Relaxed structures from a DFT study of C on Si's site near the interface of SiO2 on 4H-SiC(1-100)

They can include metastable forms and reference structures, such as a clean host or a free molecule. Learned potentials proposed many of the starting structures, and made any amorphous part.

A periodic cell (C81H4O69Si111, charge +1, net moment 1 μB), relaxed in r2SCAN:
265
Lattice="12.3112 0 0 0 10.0772 0 -0.1149 0.7693 25.09" pbc="T T T"
C 3.989 5.561 0.051
H 3.041 10.02 0.146
Si 7.636 5.14 0.16
C 4.469 7.003 0.153
C 7.732 7.04 0.184
C 1.438 7.208 0.235
Si 10.746 5.145 0.348
Si 1.392 5.346 0.301
C 10.716 7.035 0.372
Si 6.126 2.624 1.142
Si 12.303 2.656 1.148
Si 3.094 2.835 1.073
C 9.169 4.525 1.128
C 3.136 4.822 1.068
Si 6.125 7.676 1.071
Si 9.188 2.677 1.221
C 6.294 4.457 1.203
C 12.3 4.545 1.195
Si 9.186 7.745 1.2
Si 2.987 7.774 1.161
Si 12.241 7.784 1.194
C 3.045 9.628 1.172
C 6.14 9.58 1.158
C 9.187 9.634 1.171
C 12.231 9.661 1.184
Si 1.505 0.218 2.026
Si 4.587 0.188 2.019
C 1.573 2.134 1.983
C 4.558 2.101 1.991
Si 7.659 0.138 2.093
Si 10.716 0.187 2.094
C 7.652 2.033 2.077
C 10.754 2.081 2.063
Si 6.139 5.193 2.918
Si 9.188 5.204 2.922
Si 3.081 5.302 2.925
C 6.139 7.087 2.865
C 9.201 7.1 2.947
C 12.28 7.115 2.944
C 3.043 7.171 2.93
Si 12.284 5.216 2.961
Si 1.533 2.722 3.798
Si 4.576 2.709 3.798
Si 7.662 2.689 3.836
Si 10.748 2.705 3.832
C 1.541 4.613 3.8
C 4.586 4.6 3.794
C 7.672 4.577 3.83
C 10.736 4.593 3.818
Si 7.663 7.722 3.823
Si 10.739 7.736 3.843
Si 1.5 7.768 3.836
Si 4.604 7.761 3.795
C 4.595 9.646 3.8
C 10.735 9.624 3.848
C 1.502 9.657 3.805
C 7.666 9.607 3.851
Si 3.047 0.192 4.701
Si 6.125 0.185 4.713
Si 9.205 0.177 4.739
Si 12.281 0.195 4.718
C -0.014 2.093 4.691
C 3.049 2.087 4.691
C 6.114 2.079 4.687
C 9.21 2.073 4.717
Si 1.518 5.236 5.605
Si 4.589 5.23 5.587
Si 7.67 5.22 5.607
Si 10.739 5.227 5.603
C 1.51 7.131 5.604
C 4.596 7.126 5.571
C 7.667 7.111 5.594
C 10.744 7.118 5.609
Si -0.028 2.712 6.479
Si 3.044 2.709 6.473
Si 6.125 2.704 6.464
Si 9.214 2.705 6.497
C 3.054 4.601 6.489
C 6.12 4.591 6.463
C 9.214 4.593 6.492
C 12.28 4.601 6.483
Si 3.057 7.748 6.487
Si 6.134 7.745 6.48
Si 9.206 7.744 6.499
Si 12.277 7.748 6.507
C -0.03 9.636 6.49
C 3.046 9.636 6.475
C 6.13 9.633 6.48
C 9.212 9.631 6.504
C 4.588 2.08 7.326
C 1.499 2.084 7.354
C 7.665 2.081 7.353
C 10.757 2.091 7.391
Si 1.506 10.267 7.378
Si 4.588 10.262 7.359
Si 7.671 10.264 7.377
Si 10.752 10.269 7.399
Si 6.121 5.226 8.24
C 6.143 7.118 8.245
Si 3.054 5.227 8.285
Si 9.212 5.23 8.274
Si 12.267 5.23 8.281
C -0.038 7.123 8.286
C 3.061 7.121 8.268
C 9.21 7.122 8.271
Si 1.488 2.701 9.132
Si 4.593 2.707 9.086
Si 7.664 2.709 9.128
C 1.491 4.591 9.149
C 7.656 4.597 9.099
Si 4.621 7.735 9.148
C 4.595 9.619 9.123
C 7.679 9.635 9.147
Si 10.755 2.716 9.19
C 4.607 4.596 9.167
C 10.733 4.608 9.21
Si 1.512 7.747 9.158
Si 7.675 7.75 9.158
Si 10.73 7.751 9.19
C 1.501 9.633 9.155
C 10.757 9.64 9.176
C 3.052 2.05 9.915
C 6.109 2.073 9.961
C 9.198 2.082 10.022
Si 3.059 10.23 10.014
Si 6.128 10.266 10.001
C -0.014 2.101 10.11
Si -0.024 10.274 10.09
Si 9.217 10.276 10.053
Si 1.484 5.238 10.923
Si 7.646 5.237 10.85
C 1.518 7.129 10.933
C 4.663 7.116 10.931
C 7.68 7.135 10.94
Si 4.647 5.222 10.987
Si 10.721 5.261 11.024
C 10.712 7.153 10.997
Si 3.035 2.701 11.617
Si 6.066 2.679 11.719
C 3.033 4.59 11.748
Si 9.21 2.688 11.799
C 9.122 4.564 11.775
Si 3.109 7.7 11.78
Si -0.03 7.767 11.816
Si 6.173 7.804 11.837
C 3.073 9.571 11.796
C 6.137 9.677 11.766
C 9.22 9.696 11.842
Si -0.015 2.757 11.934
C 6.206 4.552 11.86
C -0.044 4.652 11.931
Si 9.175 7.819 11.883
C -0.021 9.63 11.886
C 4.515 2.091 12.593
C 7.603 2.118 12.634
C 1.611 2.05 12.653
C 10.734 2.091 12.72
Si 1.567 10.223 12.694
Si 4.59 10.278 12.658
Si 7.647 10.33 12.68
Si 10.761 10.295 12.8
O 8.699 4.948 13.147
O 3.281 6.928 13.234
O 12.24 7.108 13.318
Si 7.156 4.452 13.527
Si 2.99 5.336 13.458
O 6.38 7.495 13.465
O 8.972 7.564 13.515
Si 0.08 5.509 13.621
H 10.664 2.484 13.744
O 7.308 2.839 13.887
O 2.122 2.524 13.953
Si 3.767 2.774 14.13
H 4.624 9.819 14.062
O 1.562 5.247 14.201
O 1.719 9.713 14.223
O 7.607 9.72 14.195
O 4.007 4.402 14.328
Si 7.652 8.09 14.343
O 10.821 9.834 14.374
O 11.377 5.089 14.804
O 6.653 5.131 14.869
O 4.202 2.072 15.492
O 2.787 7.736 15.742
Si 1.754 8.995 15.667
O 7.643 7.812 15.938
Si 11.183 9.415 15.903
O 0.229 8.518 15.967
Si 11.334 4.689 16.37
Si 6.113 5.161 16.389
O 11.022 3.101 16.467
O 5.07 6.403 16.467
O 9.946 8.684 16.611
O 11.517 0.616 16.819
Si 3.98 7.522 16.831
O 2.276 10.095 16.753
Si 4.208 2.838 16.919
O 5.503 3.775 16.959
O 2.975 3.875 17.088
O 0.456 4.941 17.129
O 10.128 5.463 17.098
O 4.619 9.02 17.103
Si 8.498 8.352 17.246
O 7.421 5.276 17.282
Si 11.716 2.04 17.472
O 0.959 2.431 17.694
Si 3.584 10.151 17.721
Si 1.546 3.938 17.814
O 4.17 1.573 17.94
Si 8.802 5.54 18.022
O 7.761 9.635 17.975
O 3.235 7.101 18.219
O 8.676 7.15 18.358
O 11.082 2.166 18.95
O 8.901 4.372 19.165
O 3.18 9.597 19.196
O 1.816 4.346 19.36
Si 8.012 10.207 19.503
Si 3.329 8.018 19.55
O 9.591 9.816 19.623
O 7.894 1.788 19.795
O 4.815 7.77 20.136
Si 8.574 3.246 20.317
O 11.698 8.191 20.326
Si 11.31 2.182 20.55
O 2.093 7.613 20.493
O 7.014 9.312 20.491
Si 10.672 9.399 20.74
Si 1.204 4.38 20.845
O 0.364 5.759 21.034
Si 0.599 7.366 21.048
Si 6.115 8.045 21.047
O 11.541 0.659 21.07
O 9.927 2.809 21.106
O 0.24 3.098 21.055
O 6.948 6.657 21.213
O 7.784 4.159 21.444
O 2.47 4.293 21.933
O 9.677 8.97 21.938
Si 7.796 5.629 22.152
O 9.232 6.412 22.376
O 5.477 8.25 22.527
O 0.581 7.896 22.571
Si 9.364 7.89 23.061
O 2.904 8.921 23.109
Si 2.654 4.602 23.493
Si 1.365 8.802 23.629
Si 4.441 8.828 23.584
O 7.273 5.446 23.697
O 0.765 10.325 23.674
O 4.949 10.378 23.772
O 7.632 0.859 23.854
O 10.485 0.875 23.885
O 1.325 5.412 23.919
O 3.865 5.797 23.92
O 7.98 8.234 23.902
H 10.717 5.493 24.032
O 10.633 8.135 24.052
O 2.96 3.361 24.503
Si 6.158 1.042 24.555
Si 11.972 1.053 24.552
Si 9.054 1.189 24.592
O -0.083 2.673 24.75
O 5.942 2.655 24.753
O 9.056 2.812 24.808

A periodic cell (C81H4O69Si111, charge +2), relaxed in r2SCAN:
265
Lattice="12.3112 0 0 0 10.0772 0 -0.1149 0.7693 25.09" pbc="T T T"
Si 7.616 5.14 0.139
C 4.011 5.544 0.054
H 3.045 10.018 0.143
C 4.483 6.997 0.153
C 7.745 7.043 0.172
C 1.446 7.206 0.232
Si 10.742 5.148 0.337
Si 1.396 5.344 0.295
C 10.721 7.038 0.361
Si 6.114 2.623 1.131
Si 12.301 2.658 1.14
Si 3.091 2.834 1.068
C 9.162 4.528 1.133
C 3.139 4.816 1.072
Si 6.122 7.676 1.073
Si 9.184 2.678 1.215
C 6.306 4.45 1.208
C 12.296 4.548 1.191
Si 2.993 7.772 1.159
Si 9.188 7.753 1.203
Si 12.248 7.788 1.192
C 3.048 9.628 1.169
C 6.144 9.579 1.154
C 9.189 9.641 1.167
C 12.233 9.664 1.18
Si 1.506 0.219 2.023
Si 4.587 0.186 2.018
C 1.572 2.136 1.981
C 4.556 2.099 1.99
Si 7.656 0.136 2.091
Si 10.718 0.19 2.091
C 7.652 2.04 2.077
C 10.753 2.085 2.059
Si 6.136 5.194 2.914
Si 9.188 5.209 2.922
Si 3.081 5.301 2.922
C 6.143 7.087 2.864
C 9.202 7.104 2.945
C 12.28 7.118 2.941
C 3.045 7.17 2.928
Si 12.285 5.22 2.957
Si 1.533 2.724 3.794
Si 4.576 2.709 3.797
Si 7.66 2.69 3.838
Si 10.747 2.708 3.829
C 1.542 4.615 3.798
C 4.588 4.599 3.795
C 7.678 4.577 3.834
C 10.737 4.596 3.817
Si 7.663 7.725 3.825
Si 10.741 7.74 3.843
Si 1.501 7.77 3.835
Si 4.602 7.761 3.797
C 4.597 9.646 3.799
C 7.667 9.611 3.85
C 10.737 9.628 3.845
C 1.503 9.658 3.803
Si 3.047 0.193 4.701
Si 6.124 0.186 4.715
Si 9.206 0.179 4.739
Si 12.282 0.197 4.718
C -0.014 2.096 4.689
C 3.049 2.088 4.69
C 6.114 2.08 4.688
C 9.211 2.076 4.716
Si 1.519 5.239 5.603
Si 4.59 5.232 5.589
Si 7.667 5.226 5.612
Si 10.74 5.232 5.602
C 1.51 7.133 5.603
C 4.597 7.128 5.572
C 7.667 7.116 5.595
C 10.744 7.121 5.608
Si -0.028 2.715 6.477
Si 3.044 2.712 6.472
Si 6.125 2.707 6.466
Si 9.213 2.708 6.497
C 3.054 4.603 6.488
C 6.12 4.594 6.467
C 9.215 4.596 6.491
C 12.28 4.604 6.483
Si 6.133 7.749 6.483
Si 9.207 7.747 6.499
Si 3.057 7.751 6.489
Si 12.278 7.751 6.507
C -0.029 9.639 6.489
C 3.047 9.638 6.475
C 6.13 9.636 6.481
C 9.213 9.634 6.504
C 4.588 2.083 7.328
C 1.5 2.086 7.354
C 7.666 2.084 7.353
C 10.758 2.093 7.391
Si 1.506 10.269 7.379
Si 4.588 10.265 7.362
Si 7.671 10.268 7.379
Si 10.753 10.27 7.399
Si 6.12 5.231 8.243
C 6.143 7.122 8.247
Si 3.053 5.231 8.285
Si 9.21 5.235 8.274
Si 12.267 5.234 8.28
C -0.039 7.125 8.286
C 3.061 7.124 8.269
C 9.21 7.126 8.271
Si 1.488 2.704 9.131
Si 4.591 2.712 9.087
Si 7.664 2.714 9.127
C 1.49 4.593 9.15
C 7.656 4.6 9.102
C 4.596 9.623 9.125
C 7.68 9.64 9.148
Si 10.757 2.718 9.186
C 4.606 4.6 9.17
C 10.733 4.608 9.211
Si 1.512 7.749 9.16
Si 4.62 7.739 9.15
Si 7.674 7.755 9.16
Si 10.73 7.753 9.191
C 1.501 9.636 9.155
C 10.757 9.642 9.176
C 3.051 2.053 9.918
C 6.11 2.077 9.963
C 9.199 2.085 10.022
Si 3.059 10.233 10.018
Si 6.128 10.27 10.004
C -0.014 2.101 10.111
Si -0.023 10.274 10.093
Si 9.219 10.276 10.055
Si 1.482 5.242 10.924
Si 7.643 5.245 10.851
C 1.516 7.131 10.934
C 4.663 7.122 10.934
C 7.679 7.14 10.94
Si 4.642 5.229 10.99
Si 10.724 5.261 11.022
C 10.71 7.152 10.996
Si 3.034 2.708 11.619
Si 6.06 2.687 11.716
Si 9.219 2.687 11.792
C 3.031 4.594 11.751
C 9.114 4.566 11.786
Si 3.107 7.704 11.784
Si -0.031 7.766 11.82
Si 6.172 7.807 11.842
C 3.073 9.575 11.798
C 6.138 9.684 11.77
C 9.222 9.697 11.844
Si -0.016 2.759 11.932
C 6.206 4.557 11.864
C -0.046 4.651 11.933
Si 9.174 7.819 11.886
C -0.021 9.629 11.887
C 4.514 2.096 12.597
C 7.6 2.121 12.647
C 1.613 2.049 12.661
C 10.732 2.087 12.725
Si 1.564 10.219 12.703
Si 4.589 10.282 12.665
Si 7.653 10.326 12.69
Si 10.763 10.29 12.809
O 8.704 4.941 13.152
O 3.279 6.932 13.235
O 12.235 7.106 13.318
Si 7.15 4.466 13.532
Si 2.987 5.342 13.464
O 6.382 7.491 13.466
O 8.97 7.557 13.514
Si 0.075 5.509 13.629
H 10.662 2.485 13.748
O 7.333 2.842 13.879
O 2.12 2.522 13.955
Si 3.764 2.78 14.139
H 4.625 9.824 14.068
O 1.559 5.246 14.201
O 1.72 9.706 14.226
O 7.611 9.714 14.2
O 4.006 4.406 14.328
Si 7.653 8.083 14.351
O 10.821 9.829 14.376
O 11.369 5.082 14.801
O 6.648 5.123 14.877
O 4.208 2.074 15.493
O 2.787 7.73 15.744
Si 1.753 8.988 15.675
O 7.644 7.802 15.941
Si 11.183 9.409 15.909
O 0.227 8.511 15.966
Si 11.331 4.683 16.372
Si 6.11 5.159 16.404
O 11.02 3.096 16.465
O 5.069 6.401 16.471
O 9.943 8.678 16.61
O 11.518 0.612 16.819
Si 3.978 7.518 16.838
O 2.273 10.092 16.754
Si 4.206 2.834 16.927
O 5.502 3.771 16.968
O 2.972 3.871 17.083
O 0.455 4.938 17.122
O 10.127 5.461 17.096
O 4.615 9.017 17.108
O 7.423 5.272 17.286
Si 8.498 8.346 17.251
Si 11.715 2.037 17.473
O 0.957 2.429 17.695
Si 3.579 10.147 17.726
Si 1.543 3.936 17.812
O 4.166 1.568 17.942
Si 8.804 5.538 18.026
O 7.758 9.631 17.971
O 3.231 7.095 18.223
O 8.676 7.146 18.363
O 11.077 2.162 18.949
O 8.905 4.37 19.169
O 3.172 9.593 19.2
O 1.812 4.349 19.357
Si 8.011 10.206 19.497
Si 3.322 8.014 19.554
O 9.59 9.812 19.616
O 7.895 1.785 19.791
O 4.809 7.768 20.142
Si 8.577 3.239 20.313
O 11.693 8.183 20.328
Si 11.31 2.178 20.548
O 2.089 7.606 20.5
O 7.015 9.31 20.487
Si 10.672 9.397 20.731
Si 1.203 4.376 20.841
O 0.36 5.752 21.043
Si 0.595 7.359 21.049
Si 6.116 8.043 21.037
O 11.541 0.653 21.069
O 9.927 2.802 21.109
O 0.242 3.091 21.054
O 6.951 6.655 21.202
O 7.783 4.151 21.443
O 2.472 4.288 21.929
O 9.674 8.971 21.933
Si 7.791 5.622 22.136
O 9.225 6.406 22.382
O 5.493 8.245 22.529
O 0.574 7.892 22.575
Si 9.361 7.889 23.047
O 2.911 8.91 23.105
Si 2.659 4.597 23.485
Si 1.371 8.8 23.619
Si 4.448 8.821 23.575
O 7.259 5.443 23.686
O 0.773 10.323 23.674
O 7.635 0.856 23.85
O 4.949 10.373 23.771
O 10.488 0.876 23.882
O 1.331 5.407 23.919
O 3.873 5.788 23.92
O 7.981 8.236 23.904
H 10.705 5.489 24.023
O 10.623 8.14 24.052
Si 6.16 1.039 24.546
Si 11.977 1.055 24.543
O 2.963 3.359 24.503
Si 9.056 1.194 24.581
O -0.082 2.674 24.745
O 5.943 2.652 24.748
O 9.053 2.816 24.803

A periodic cell (C81H4O69Si111, charge -1, net moment 1 μB), relaxed in r2SCAN:
265
Lattice="12.3112 0 0 0 10.0772 0 -0.1149 0.7693 25.09" pbc="T T T"
Si 7.531 5.173 0.16
C 4.57 6.975 0.225
C 7.738 7.061 0.195
H 3.049 9.992 0.162
Si 10.728 5.134 0.345
Si 1.507 5.316 0.331
C 4.467 5.257 0.295
C 1.47 7.186 0.26
C 10.727 7.029 0.382
C 5.889 4.621 0.977
Si 6.028 2.694 1.092
Si 12.288 2.651 1.147
Si 3.054 2.804 1.126
C 9.097 4.539 1.105
C 3.16 4.735 1.141
Si 6.133 7.709 1.073
Si 9.155 2.698 1.208
C -0.002 4.535 1.162
Si 3.048 7.716 1.151
Si 9.19 7.749 1.196
Si 12.263 7.76 1.198
C 3.048 9.596 1.186
C 6.139 9.607 1.17
C 9.174 9.649 1.175
C 12.222 9.64 1.192
Si 1.502 0.189 2.03
Si 4.579 0.184 2.028
C 1.534 2.099 2.013
C 4.535 2.082 2.012
C 7.587 2.095 2.037
Si 7.636 0.181 2.082
Si 10.706 0.189 2.092
C 10.724 2.085 2.054
Si 6.073 5.214 2.852
Si 9.147 5.209 2.894
Si 12.278 5.201 2.938
Si 3.06 5.26 2.944
C 3.042 7.138 2.941
C 6.136 7.106 2.87
C 9.192 7.105 2.944
C 12.274 7.101 2.948
Si 1.503 2.709 3.813
Si 4.557 2.704 3.803
Si 7.625 2.707 3.816
Si 10.722 2.707 3.82
C 1.513 4.596 3.814
C 4.574 4.594 3.816
C 7.614 4.589 3.775
C 10.711 4.594 3.798
Si 1.499 7.748 3.83
Si 7.651 7.732 3.812
Si 10.734 7.731 3.834
Si 4.593 7.752 3.795
C 1.489 9.637 3.813
C 4.581 9.636 3.81
C 7.653 9.623 3.841
C 10.721 9.621 3.847
Si 3.034 0.184 4.699
Si 6.111 0.185 4.709
Si 9.188 0.185 4.726
Si 12.266 0.187 4.714
C 3.029 2.077 4.698
C 6.094 2.075 4.689
C 9.179 2.08 4.699
C 12.263 2.084 4.695
Si 1.5 5.215 5.604
Si 4.577 5.226 5.592
Si 7.64 5.213 5.571
Si 10.723 5.226 5.588
C 1.501 7.116 5.609
C 4.588 7.12 5.577
C 7.658 7.112 5.587
C 10.734 7.116 5.604
Si 3.021 2.708 6.468
Si 6.112 2.705 6.455
Si 9.186 2.708 6.477
Si 12.264 2.711 6.471
C 3.041 4.595 6.494
C 6.109 4.589 6.464
C 9.191 4.594 6.469
C 12.257 4.597 6.485
Si 3.048 7.74 6.483
Si 6.124 7.743 6.472
Si 9.197 7.742 6.487
Si 12.268 7.742 6.498
C 3.033 9.629 6.479
C 6.12 9.63 6.48
C 9.199 9.632 6.499
C 12.268 9.631 6.491
C 4.571 2.079 7.326
C 1.477 2.079 7.358
C 7.648 2.078 7.353
C 10.732 2.09 7.387
Si 1.491 10.263 7.372
Si 4.576 10.26 7.353
Si 7.659 10.264 7.369
Si 10.737 10.267 7.389
Si 6.109 5.225 8.229
Si 9.204 5.229 8.249
C 6.138 7.116 8.245
Si 3.048 5.223 8.275
Si 12.247 5.228 8.27
C 3.052 7.118 8.271
C 9.203 7.121 8.265
C 12.265 7.119 8.285
Si 1.472 2.699 9.125
Si 4.579 2.707 9.081
Si 7.651 2.708 9.118
C 1.477 4.59 9.149
C 7.648 4.596 9.094
Si 4.614 7.733 9.138
Si 7.669 7.749 9.149
C 4.588 9.617 9.122
C 7.673 9.633 9.147
Si 10.737 2.715 9.181
C 4.598 4.593 9.167
C 10.718 4.604 9.208
Si 1.504 7.743 9.151
Si 10.722 7.75 9.178
C 1.491 9.629 9.157
C 10.747 9.639 9.174
C 3.036 2.047 9.913
C 6.097 2.071 9.959
C 9.182 2.079 10.021
Si 3.051 10.228 10.006
Si 6.121 10.265 9.993
Si 9.208 10.274 10.047
C -0.03 2.099 10.11
Si -0.033 10.273 10.083
Si 7.641 5.236 10.838
Si 1.474 5.236 10.916
C 1.51 7.127 10.934
C 4.659 7.112 10.93
C 7.675 7.134 10.94
Si 4.64 5.216 10.976
Si 10.712 5.254 11.014
C 10.706 7.149 10.994
Si 3.028 2.701 11.607
Si 6.054 2.68 11.708
C 3.025 4.589 11.746
Si 9.2 2.687 11.79
C 9.115 4.563 11.773
Si 3.104 7.698 11.772
Si -0.038 7.762 11.812
Si 6.168 7.802 11.832
C 3.068 9.569 11.794
C 6.132 9.675 11.766
C 9.217 9.694 11.844
Si -0.027 2.755 11.924
C -0.053 4.65 11.935
C 6.202 4.553 11.858
Si 9.171 7.817 11.875
C -0.027 9.626 11.889
C 1.602 2.048 12.649
C 4.505 2.09 12.593
C 7.592 2.118 12.63
C 10.723 2.089 12.719
Si 1.563 10.221 12.685
Si 4.585 10.277 12.651
Si 7.641 10.331 12.673
Si 10.757 10.294 12.798
O 8.697 4.945 13.15
O 3.277 6.929 13.232
O 12.229 7.104 13.32
Si 2.986 5.337 13.447
Si 7.15 4.452 13.514
O 6.382 7.501 13.468
O 8.975 7.565 13.516
Si 0.08 5.506 13.62
H 10.653 2.485 13.742
O 7.3 2.84 13.886
O 2.112 2.522 13.954
Si 3.756 2.777 14.121
H 4.621 9.822 14.058
O 1.563 5.252 14.203
O 1.727 9.711 14.22
O 7.609 9.726 14.195
O 3.998 4.404 14.329
Si 7.657 8.096 14.339
O 10.831 9.845 14.384
O 11.407 5.09 14.835
O 6.647 5.136 14.857
O 4.191 2.083 15.492
O 2.807 7.733 15.747
Si 1.773 8.993 15.661
O 7.66 7.822 15.939
Si 11.202 9.421 15.907
O 0.247 8.521 15.972
Si 11.381 4.687 16.4
Si 6.138 5.157 16.384
O 11.067 3.1 16.496
O 5.096 6.4 16.491
O 9.968 8.686 16.62
O 2.3 10.095 16.744
O 11.544 0.616 16.834
Si 3.999 7.519 16.84
Si 4.226 2.842 16.919
O 5.532 3.767 16.951
O 3.011 3.891 17.127
O 10.173 5.462 17.125
O 4.639 9.019 17.101
O 0.494 4.934 17.179
O 7.466 5.256 17.253
Si 8.517 8.349 17.25
Si 11.766 2.035 17.495
O 1.013 2.422 17.701
Si 3.604 10.15 17.717
O 4.198 1.57 17.932
Si 1.587 3.933 17.869
Si 8.829 5.528 18.025
O 7.791 9.628 17.994
O 3.249 7.107 18.225
O 8.688 7.137 18.352
O 11.152 2.168 18.978
O 8.923 4.353 19.16
O 3.19 9.603 19.189
O 1.868 4.309 19.417
Si 8.055 10.187 19.531
Si 3.351 8.025 19.561
O 9.636 9.795 19.626
O 7.946 1.773 19.816
O 4.851 7.795 20.11
Si 8.618 3.239 20.336
O 11.733 8.164 20.341
O 2.122 7.619 20.503
O 7.049 9.3 20.512
Si 11.373 2.18 20.584
Si 10.714 9.379 20.757
Si 1.302 4.357 20.935
O 9.982 2.817 21.113
O 0.306 3.08 21.106
O 0.44 5.736 21.07
Si 0.639 7.348 21.086
Si 6.132 8.032 21.065
O 11.582 10.722 21.075
O 6.961 6.637 21.178
O 7.822 4.156 21.444
O 9.705 8.969 21.942
O 2.573 4.271 21.992
Si 7.81 5.634 22.151
O 9.24 6.428 22.346
O 5.476 8.197 22.529
O 0.599 7.901 22.587
Si 9.373 7.892 23.072
O 2.937 8.869 23.143
Si 2.836 4.609 23.574
O 7.279 5.462 23.679
Si 4.471 8.742 23.652
Si 1.399 8.772 23.672
O 0.775 10.295 23.692
O 4.975 10.314 23.779
O 7.623 0.877 23.862
O 10.482 0.865 23.888
O 1.496 5.468 23.91
O 7.985 8.247 23.886
O 4.158 5.548 24.012
H 10.683 5.498 24.023
O 10.644 8.124 24.054
Si 6.14 1.042 24.565
Si 11.975 1.029 24.564
Si 9.05 1.195 24.599
O 2.904 3.298 24.565
O 5.886 2.655 24.729
O -0.093 2.649 24.755
O 9.053 2.818 24.796
